We ran TASK on an O vacancy near the amorphous Al2O3/β-Ga2O3(-201) interface (3.7 Å from interface 1 in a-Al2O3, coordinated by 3 Al) (remark: one site in one model; a lower structure may be missing; the same calculation in HSE06 missed its lab check) and found that its thermodynamic transition level ε(+2/0) relative to the β-Ga2O3 VBM is 3.73 eV.
We ran r2SCAN on H_i near the interface between amorphous SiO2 and β-Ga2O3(-201) (within amorphous SiO2, 1.6 Å off interface 2, attached to 1 O in charge state q = +1, to 1 Ga in charge state q = -1) (remark: one site in one model; one charge is only metastable; the H stays a proton, with its electrons on the stack's own atoms; not converged with the cell's size; its depth differs with its charge; the same calculation in HSE06 missed its lab check) and found that its thermodynamic transition level ε(+1/0) relative to the β-Ga2O3 VBM is 4.73 eV.